Relaxed structures from a DFT study of these cases, among others:
- an antiparallel bilayer of MgCl2 on PtS2 in AbC AcB stacking; sites lettered from the bottom, anions in capitals, strained to a common lattice
- an antiparallel bilayer of MgCl2 on PtS2 in AbC BaC stacking; sites lettered from the bottom, anions in capitals, strained to a common lattice
- an antiparallel bilayer of MgCl2 on PtS2 midway between AbC AcB and AbC BaC stacking; sites lettered from the bottom, anions in capitals, strained to a common lattice
- an antiparallel bilayer of MgCl2 on PtS2 in AbC CbA stacking; sites lettered from the bottom, anions in capitals, strained to a common lattice
- an antiparallel bilayer of MgCl2 on PtS2 sliding from AbC AcB to AbC BaC stacking; sites lettered from the bottom, anions in capitals, strained to a common lattice
- an antiparallel bilayer of MgCl2 on PtS2 with its upper layer shifted 1/6 of the cell's long diagonal from AbC CbA stacking; sites lettered from the bottom, anions in capitals, strained to a common lattice
- an antiparallel bilayer of MgCl2 on PtS2 with its upper layer shifted 5/12 of the cell's long diagonal from AbC CbA stacking; sites lettered from the bottom, anions in capitals, strained to a common lattice
- an antiparallel bilayer of MgCl2 on PtS2 with its upper layer shifted 7/12 of the cell's long diagonal from AbC CbA stacking; sites lettered from the bottom, anions in capitals, strained to a common lattice

They can include metastable forms, forms that only their symmetry keeps from distorting, and reference structures, such as a clean host or a free molecule. Many lattices were held, and may come from another functional.

A free-standing sheet (2 Cl, 1 Mg, 1 Pt and 2 S atoms), relaxed in r2SCAN+rVV10:
6
Lattice="3.0777 -1.7769 0 3.0777 1.7769 0 0 0 23" pbc="T T F"
S 0 0 7.016
Pt 2.052 0 8.248
S 4.104 0 9.481
Cl 4.104 0 13.204
Mg 2.052 0 14.594
Cl 0 0 15.984

A free-standing sheet (2 Cl, 1 Mg, 1 Pt and 2 S atoms), relaxed in r2SCAN+rVV10 with the layers' lateral shift held:
6
Lattice="3.0777 -1.7769 0 3.0777 1.7769 0 0 0 23" pbc="T T F"
S 0.001 0 7.136
Pt 2.053 0 8.37
S 4.101 0 9.602
Cl 5.135 0 13.083
Mg 3.076 0 14.473
Cl 1.022 0 15.863

A free-standing sheet (2 Cl, 1 Mg, 1 Pt and 2 S atoms), relaxed in r2SCAN+rVV10:
6
Lattice="3.0777 -1.7769 0 3.0777 1.7769 0 0 0 23" pbc="T T F"
S 0 0 7.322
Pt 2.052 0 8.557
S 4.104 0 9.786
Cl 0 0 12.899
Mg 4.104 0 14.287
Cl 2.052 0 15.677

A free-standing sheet (2 Cl, 1 Mg, 1 Pt and 2 S atoms), relaxed in r2SCAN+rVV10 with the layers' lateral shift held:
6
Lattice="3.0777 -1.7769 0 3.0777 1.7769 0 0 0 23" pbc="T T F"
S -0.001 0 7.287
Pt 2.051 0 8.521
S 4.105 0 9.751
Cl 0.511 0 12.934
Mg 4.617 0 14.322
Cl 2.566 0 15.713

A free-standing sheet (2 Cl, 1 Mg, 1 Pt and 2 S atoms), relaxed in r2SCAN+rVV10 with the layers' lateral shift held:
6
Lattice="3.0777 -1.7769 0 3.0777 1.7769 0 0 0 23" pbc="T T F"
S 0 0 7.262
Pt 2.051 0 8.495
S 4.104 0 9.726
Cl 1.027 0 12.959
Mg 5.129 0 14.348
Cl 3.077 0 15.738

A free-standing sheet (2 Cl, 1 Mg, 1 Pt and 2 S atoms), relaxed in r2SCAN+rVV10 with the layers' lateral shift held:
6
Lattice="3.0777 -1.7769 0 3.0777 1.7769 0 0 0 23" pbc="T T F"
S 0.001 0 7.282
Pt 2.052 0 8.515
S 4.103 0 9.747
Cl 1.543 0 12.938
Mg 5.641 0 14.327
Cl 3.588 0 15.718

A free-standing sheet (2 Cl, 1 Mg, 1 Pt and 2 S atoms), relaxed in r2SCAN+rVV10:
6
Lattice="3.0777 -1.7769 0 3.0777 1.7769 0 0 0 23" pbc="T T F"
S 0 0 7.309
Pt 2.052 0 8.542
S 4.104 0 9.774
Cl 2.052 0 12.912
Mg 0 0 14.301
Cl 4.104 0 15.691

A free-standing sheet (2 Cl, 1 Mg, 1 Pt and 2 S atoms), relaxed in r2SCAN+rVV10 with the layers' lateral shift held:
6
Lattice="3.0777 -1.7769 0 3.0777 1.7769 0 0 0 23" pbc="T T F"
S 6.154 0 7.137
Pt 2.051 0 8.37
S 4.105 0 9.603
Cl 3.071 0 13.083
Mg 1.028 0 14.473
Cl 5.134 0 15.863

A free-standing sheet (2 Cl, 1 Mg, 1 Pt and 2 S atoms), relaxed in rev-vdW-DF2:
6
Lattice="3.095 -1.7869 0 3.095 1.7869 0 0 0 23" pbc="T T F"
S 0 0 7.044
Pt 2.063 0 8.278
S 4.127 0 9.512
Cl 4.127 0 13.161
Mg 2.063 0 14.559
Cl 0 0 15.956

A free-standing sheet (2 Cl, 1 Mg, 1 Pt and 2 S atoms), relaxed in rev-vdW-DF2 with the layers' lateral shift held:
6
Lattice="3.095 -1.7869 0 3.095 1.7869 0 0 0 23" pbc="T T F"
S 0.001 0 7.159
Pt 2.065 0 8.393
S 4.124 0 9.626
Cl 5.165 0 13.046
Mg 3.093 0 14.444
Cl 1.027 0 15.841

A free-standing sheet (2 Cl, 1 Mg, 1 Pt and 2 S atoms), relaxed in rev-vdW-DF2:
6
Lattice="3.095 -1.7869 0 3.095 1.7869 0 0 0 23" pbc="T T F"
S 0 0 7.345
Pt 2.063 0 8.58
S 4.127 0 9.81
Cl 0 0 12.862
Mg 4.127 0 14.258
Cl 2.063 0 15.655

A free-standing sheet (2 Cl, 1 Mg, 1 Pt and 2 S atoms), relaxed in rev-vdW-DF2 with the layers' lateral shift held:
6
Lattice="3.095 -1.7869 0 3.095 1.7869 0 0 0 23" pbc="T T F"
S -0.001 0 7.308
Pt 2.062 0 8.543
S 4.128 0 9.774
Cl 0.513 0 12.898
Mg 4.643 0 14.295
Cl 2.581 0 15.692

A free-standing sheet (2 Cl, 1 Mg, 1 Pt and 2 S atoms), relaxed in rev-vdW-DF2 with the layers' lateral shift held:
6
Lattice="3.095 -1.7869 0 3.095 1.7869 0 0 0 23" pbc="T T F"
S 0 0 7.279
Pt 2.063 0 8.513
S 4.127 0 9.745
Cl 1.033 0 12.927
Mg 5.158 0 14.324
Cl 3.094 0 15.721

A free-standing sheet (2 Cl, 1 Mg, 1 Pt and 2 S atoms), relaxed in rev-vdW-DF2 with the layers' lateral shift held:
6
Lattice="3.095 -1.7869 0 3.095 1.7869 0 0 0 23" pbc="T T F"
S 0.001 0 7.297
Pt 2.063 0 8.532
S 4.126 0 9.764
Cl 1.551 0 12.909
Mg 5.673 0 14.306
Cl 3.608 0 15.703

A free-standing sheet (2 Cl, 1 Mg, 1 Pt and 2 S atoms), relaxed in rev-vdW-DF2:
6
Lattice="3.095 -1.7869 0 3.095 1.7869 0 0 0 23" pbc="T T F"
S 0 0 7.324
Pt 2.063 0 8.558
S 4.127 0 9.791
Cl 2.063 0 12.882
Mg 0 0 14.279
Cl 4.127 0 15.676

A free-standing sheet (2 Cl, 1 Mg, 1 Pt and 2 S atoms), relaxed in rev-vdW-DF2 with the layers' lateral shift held:
6
Lattice="3.095 -1.7869 0 3.095 1.7869 0 0 0 23" pbc="T T F"
S 6.189 0 7.158
Pt 2.063 0 8.392
S 4.129 0 9.626
Cl 3.088 0 13.047
Mg 1.034 0 14.445
Cl 5.164 0 15.842

A free-standing sheet (2 Cl, 1 Mg, 1 Pt and 2 S atoms), relaxed in optB86b-vdW:
6
Lattice="3.0918 -1.785 0 3.0918 1.785 0 0 0 23" pbc="T T F"
S 0 0 7.046
Pt 2.061 0 8.281
S 4.122 0 9.517
Cl 4.122 0 13.156
Mg 2.061 0 14.556
Cl 0 0 15.954

A free-standing sheet (2 Cl, 1 Mg, 1 Pt and 2 S atoms), relaxed in optB86b-vdW with the layers' lateral shift held:
6
Lattice="3.0918 -1.785 0 3.0918 1.785 0 0 0 23" pbc="T T F"
S 0.001 0 7.159
Pt 2.062 0 8.395
S 4.12 0 9.63
Cl 5.16 0 13.043
Mg 3.09 0 14.442
Cl 1.026 0 15.841

A free-standing sheet (2 Cl, 1 Mg, 1 Pt and 2 S atoms), relaxed in optB86b-vdW:
6
Lattice="3.0918 -1.785 0 3.0918 1.785 0 0 0 23" pbc="T T F"
S 0 0 7.34
Pt 2.061 0 8.577
S 4.122 0 9.809
Cl 0 0 12.863
Mg 4.122 0 14.26
Cl 2.061 0 15.659

A free-standing sheet (2 Cl, 1 Mg, 1 Pt and 2 S atoms), relaxed in optB86b-vdW with the layers' lateral shift held:
6
Lattice="3.0918 -1.785 0 3.0918 1.785 0 0 0 23" pbc="T T F"
S -0.001 0 7.304
Pt 2.06 0 8.541
S 4.124 0 9.774
Cl 0.513 0 12.899
Mg 4.638 0 14.297
Cl 2.578 0 15.695

A free-standing sheet (2 Cl, 1 Mg, 1 Pt and 2 S atoms), relaxed in optB86b-vdW with the layers' lateral shift held:
6
Lattice="3.0918 -1.785 0 3.0918 1.785 0 0 0 23" pbc="T T F"
S 0 0 7.277
Pt 2.06 0 8.513
S 4.123 0 9.746
Cl 1.032 0 12.926
Mg 5.153 0 14.325
Cl 3.091 0 15.723

A free-standing sheet (2 Cl, 1 Mg, 1 Pt and 2 S atoms), relaxed in optB86b-vdW with the layers' lateral shift held:
6
Lattice="3.0918 -1.785 0 3.0918 1.785 0 0 0 23" pbc="T T F"
S 0.001 0 7.294
Pt 2.061 0 8.53
S 4.122 0 9.764
Cl 1.549 0 12.909
Mg 5.667 0 14.307
Cl 3.605 0 15.706

A free-standing sheet (2 Cl, 1 Mg, 1 Pt and 2 S atoms), relaxed in optB86b-vdW:
6
Lattice="3.0918 -1.785 0 3.0918 1.785 0 0 0 23" pbc="T T F"
S 0 0 7.32
Pt 2.061 0 8.556
S 4.122 0 9.79
Cl 2.061 0 12.882
Mg 0 0 14.281
Cl 4.122 0 15.679

A free-standing sheet (2 Cl, 1 Mg, 1 Pt and 2 S atoms), relaxed in optB86b-vdW with the layers' lateral shift held:
6
Lattice="3.0918 -1.785 0 3.0918 1.785 0 0 0 23" pbc="T T F"
S 6.182 0 7.159
Pt 2.06 0 8.394
S 4.124 0 9.629
Cl 3.084 0 13.044
Mg 1.033 0 14.443
Cl 5.158 0 15.842

A free-standing sheet (2 Cl, 1 Mg, 1 Pt and 2 S atoms), relaxed in LDA:
6
Lattice="3.0587 -1.7659 0 3.0587 1.7659 0 0 0 23" pbc="T T F"
S 0 0 7.11
Pt 2.039 0 8.318
S 4.078 0 9.526
Cl 4.078 0 13.136
Mg 2.039 0 14.514
Cl 0 0 15.89

A free-standing sheet (2 Cl, 1 Mg, 1 Pt and 2 S atoms), relaxed in LDA with the layers' lateral shift held:
6
Lattice="3.0587 -1.7659 0 3.0587 1.7659 0 0 0 23" pbc="T T F"
S 0.001 0 7.231
Pt 2.04 0 8.439
S 4.077 0 9.647
Cl 5.101 0 13.015
Mg 3.058 0 14.393
Cl 1.017 0 15.769

A free-standing sheet (2 Cl, 1 Mg, 1 Pt and 2 S atoms), relaxed in LDA:
6
Lattice="3.0587 -1.7659 0 3.0587 1.7659 0 0 0 23" pbc="T T F"
S 0 0 7.454
Pt 2.039 0 8.663
S 4.078 0 9.868
Cl 0 0 12.794
Mg 4.078 0 14.169
Cl 2.039 0 15.546

A free-standing sheet (2 Cl, 1 Mg, 1 Pt and 2 S atoms), relaxed in LDA with the layers' lateral shift held:
6
Lattice="3.0587 -1.7659 0 3.0587 1.7659 0 0 0 23" pbc="T T F"
S 0 0 7.408
Pt 2.038 0 8.617
S 4.08 0 9.823
Cl 0.508 0 12.839
Mg 4.589 0 14.215
Cl 2.55 0 15.592

A free-standing sheet (2 Cl, 1 Mg, 1 Pt and 2 S atoms), relaxed in LDA with the layers' lateral shift held:
6
Lattice="3.0587 -1.7659 0 3.0587 1.7659 0 0 0 23" pbc="T T F"
S 0 0 7.372
Pt 2.038 0 8.581
S 4.079 0 9.788
Cl 1.021 0 12.874
Mg 5.097 0 14.251
Cl 3.058 0 15.628

A free-standing sheet (2 Cl, 1 Mg, 1 Pt and 2 S atoms), relaxed in LDA with the layers' lateral shift held:
6
Lattice="3.0587 -1.7659 0 3.0587 1.7659 0 0 0 23" pbc="T T F"
S 0.001 0 7.394
Pt 2.039 0 8.602
S 4.078 0 9.81
Cl 1.533 0 12.852
Mg 5.607 0 14.23
Cl 3.566 0 15.606

A free-standing sheet (2 Cl, 1 Mg, 1 Pt and 2 S atoms), relaxed in LDA:
6
Lattice="3.0587 -1.7659 0 3.0587 1.7659 0 0 0 23" pbc="T T F"
S 0 0 7.426
Pt 2.039 0 8.635
S 4.078 0 9.842
Cl 2.039 0 12.82
Mg 0 0 14.197
Cl 4.078 0 15.574

A free-standing sheet (2 Cl, 1 Mg, 1 Pt and 2 S atoms), relaxed in LDA with the layers' lateral shift held:
6
Lattice="3.0587 -1.7659 0 3.0587 1.7659 0 0 0 23" pbc="T T F"
S 6.117 0 7.232
Pt 2.039 0 8.44
S 4.079 0 9.648
Cl 3.054 0 13.015
Mg 1.021 0 14.392
Cl 5.101 0 15.768

A free-standing sheet (2 Cl, 1 Mg, 1 Pt and 2 S atoms), relaxed in r2SCAN+rVV10 with the layers' lateral shift held:
6
Lattice="3.0777 -1.7769 0 3.0777 1.7769 0 0 0 23" pbc="T T F"
S 3.078 1.775 7.211
Pt 2.051 -0.001 8.444
S 4.104 0.003 9.676
Cl 1.027 0.438 13.01
Mg 5.129 0.446 14.399
Cl 3.077 0.449 15.789
